DFT results

compound; symmetry; system; method; remark; result
VWO₂; R-3m, rhombohedral; -; PBEsol; -; theoretical bandgap energy 0.00 eV
Ga₂AlP₂N; I-4m2, tetragonal; -; PBEsol; -; electron effective mass 0.15 mₑ
NaScPb2O6; R3; -0.5% biaxial strain in the (10-10) plane; MACE-MPA-0 (machine-learned potential); -; "strain energy 0.355 meV/atom; mean in-plane stress (negative in compression) -0.824 GPa"
D019 Fe₃Sn; P6₃/mmc, hexagonal; +1.8% shear strain between [11-20] and [0001]; SevenNet-0 (machine-learned potential); without LO-TO splitting; ω_max(Γ) 208 cm⁻¹